Computed values

* TaGeSi (I4mm): r2SCAN density of electronic states g(E) within roughly 0.2 eV on either side of the Fermi level 0.259 states/eV per atom, mean Fermi speed 8.297 10⁵ m/s, orientationally averaged unscreened plasma frequency 5.862 eV, unscreened plasma energy in the basal plane 6.252 eV, Drude plasma energy ħω_p along the c axis 4.990 eV, direction-averaged ρλ 13.10 10⁻¹⁶ Ω m²
* ScIrGa5 (P4/mmm): LDA density of electronic states g(E) within roughly 0.2 eV on either side of the Fermi level 0.316 states/eV per atom
* vanadium tetraphosphide (VP₄) (C2/c): HISS density of electronic states g(E) within roughly 0.2 eV on either side of the Fermi level 0.291 states/eV per atom
* Hf1 Li1 Zn1 (P-6m2), keeping the HfCuZn lattice: MS0 density of electronic states g(E) within roughly 0.2 eV on either side of the Fermi level 0.829 states/eV per atom, mean Fermi speed 2.981 10⁵ m/s
* In1 Ir1 Rh1 Ti1 (I-4m2): PBEsol density of electronic states g(E) within roughly 0.2 eV on either side of the Fermi level 0.302 states/eV per atom, mean Fermi speed 6.305 10⁵ m/s, arithmetic mean of the Voigt and Reuss shear moduli 91.15 GPa, polycrystalline Young's modulus (Hill) 239.7 GPa, elastic modulus C11 295.0 GPa, elastic modulus C12 167.7 GPa
* Al4 Ba1 Pd2 Y1 (Amm2): r2SCAN+SOC density of electronic states g(E) within roughly 0.2 eV on either side of the Fermi level 0.514 states/eV per atom
* Nb4 Ta1 (I4/mmm): PBEsol density of electronic states g(E) within roughly 0.2 eV on either side of the Fermi level 1.452 states/eV per atom, arithmetic mean of the Voigt and Reuss shear moduli 37.27 GPa, polycrystalline Young's modulus (Hill) 104.8 GPa, elastic modulus C11 269.7 GPa, elastic modulus C12 148.9 GPa, elastic modulus C13 142.9 GPa
* Co1 Pd1 Ti4 (P4/mmm): PBEsol density of electronic states g(E) within roughly 0.2 eV on either side of the Fermi level 0.770 states/eV per atom, spin polarization near the Fermi level 2.15 %, largest local spin magnetic moment μ_spin 0.512 μB